Computed values

At the r²SCAN level, Nb5Mo4Pt [P4/mmm] shows a spectral width of the hyperbolic regime of 0.00 eV and an average interband contribution to Im(ε) in the 800–2500 nm range of 67. According to r²SCAN, tetragonal Ni5CoAs [#123] has a nearest-neighbour Ni–As distance of 2.34 angstrom, a nearest-neighbour Co–Ni distance of 2.48 angstrom and a shortest Ni–Ni bond length of 2.48 angstrom. At the r²SCAN level, tetragonal Pd4YGe2 [#136] shows a Vzz(Ge) of -1.00 ×10²¹ V/m², a quadrupole asymmetry parameter for germanium of 0.19, an unsigned quadrupole coupling constant (QCC) of Ge of 4.74 MHz and a highest pure quadrupole resonance frequency of germanium of 0.788 MHz. At the r²SCAN level, orthorhombic AuCu2Pd [#59] shows an E_form of -0.13 eV atom⁻¹. At the r²SCAN level, Sc4RhPd5 [C2/m] shows an ε″ (interband, 3 eV) of 11 and an ε″ (interband, 5 eV) of 12. According to r²SCAN+U, orthorhombic Mn2CsO4 [#59] has a magnetic polarization J of 0.77 T. At the r²SCAN+rVV10 level, cubic Sn3Sb4 [#215] shows a nearest-neighbour Sn–Sb distance of 2.85 angstrom. According to r²SCAN, hexagonal Mn2Hf [#194] has a mean Hf Bader volume of 15.8 Å^3 and a mean Mn Bader volume of 15.9 Å^3. According to r²SCAN, Hf7Ni3 [P63mc] has a density of states at the Fermi level of 0.97 per eV per atom. According to r²SCAN, monoclinic W2ScYC3 [#8] has a stiffness matrix element C46 of -13.3 GPa. According to r²SCAN, cubic RhWNb6 [#200] has an average Bader charge of Nb of 0.53 e, an average Bader charge of W of -1.36 e and an average Bader charge of Rh of -1.80 e. According to r²SCAN, hexagonal Ga2PtNiTi2 [#187] has a N(EF) including spin-orbit coupling of 0.48 per eV per atom. According to r²SCAN with spin–orbit coupling, Cs3TaS4 [Pnma] has a SOC-induced valence-band spin splitting of 0.00 meV, an α (VB spin splitting) of 0.00 eV Å, a magnitude of the conduction-band spin splitting of 0.00 meV and a SOC-induced spin-splitting parameter α (conduction band) of 0.00 eV Å. According to r²SCAN+rVV10, orthorhombic Tb2BaS4 [#62] has a mean atomic volume of 25.6 Å³ per atom. According to r²SCAN, orthorhombic vanadium(II) sulfide [#63] has a stiffness matrix element C11 of 145 GPa, a stiffness matrix element C12 of 53.3 GPa, a stiffness matrix element C13 of 71.4 GPa, a stiffness matrix element C22 of 155 GPa, a stiffness matrix element C23 of 73.3 GPa and a stiffness matrix element C33 of 190 GPa. According to r²SCAN, GdSbS [P4/nmm] has a N(EF) including spin-orbit coupling of 0.09 per eV per atom.